Computed values

Task: estimate the LC-ωPBE-D3(BJ)/SMD//B3LYP-D4 result for Si-H bond oxidation by H2O2 in aqueous solution, SiH(NH2)2-H cluster model of hydrogen-rich nitride or polysilazane (1 M etchant, 3 extra explicit solvent waters, competing path to the lowest found, oxidation in multiple steps) (remark: this method missed its lab check).
Answer: Gibbs energy barrier at 25 °C (largest rise from the reactants or any minimum reached first) 78.5 kJ/mol

Task: estimate the r2SCAN+rVV10 result for a shorted capacitor of wurtzite ZnO (0001) between V-ended VN(111) electrodes (8 cation planes thick, rock-salt VN strained to fit the film, single domain, planes counted from the interface that the polarization points away from) (remark: not checked against measurements; an electrode reconstructed; an interface reacted).
Answer: density of states at the Fermi level in cation plane 7 0.063 per eV per cation and density of states at the Fermi level in cation plane 8 0.10 per eV per cation

Q: What does r2SCAN meta-GGA give for cubic aluminum arsenide [F-43m, No. 216] (sheared along [110] on (001), cell otherwise free to relax)?
A: The strain normal to the plane (at 1.4% shear strain) is 0.0 %, the strain normal to the plane (at 3.5% shear strain) is 0.1 %, the strain normal to the plane (at 7% shear strain) is 0.5 %, the strain normal to the plane (at 10.5% shear strain) is 1.0 %, the strain normal to the plane (at 14% shear strain) is 1.7 % and the strain normal to the plane (at 17.5% shear strain) is 2.5 %.

Task: estimate the PBEsol on rescaled r2SCAN geometries result for an isolated 0.85 nm thick (110) slab of cubic purple plague [Fm-3m, No. 225] (number of atomic layers N = 4) (remark: not checked against measurements).
Answer: excess energy over the bulk crystal (0 K) 0.360 eV/atom and excess energy per nominal surface area (0 K) 1.36 J/m²